When O diffusion along the Σ3 (112)[1-10] symmetric tilt grain boundary in fcc Ir is calculated with PBEsol (remark: the same calculation in r2SCAN missed its lab check), the segregation energy referenced to the solute's lowest-energy site in bulk Ir (negative values favor segregation) is -0.87 eV.